Calculated properties

crystal & case & theory & remark & A_iso(¹⁷⁷Hf) [MHz] & dipolar ¹⁷⁷Hf hyperfine coupling constant T (A∥ = a_iso + 2T) [MHz] \\
\hline
monoclinic HfO2 & Ba_Hf-H_i complex, charge 0, spin 1/2, about C1 symmetry, nucleus: Hf with 8 O at 2.04 to 2.88 Å, 2.15 Å from the atom with the most spin & r2SCAN on HSE06 geometries & this charge is never the stable one; the isotropic part lacks core polarization & -10.1 & -0.55 \\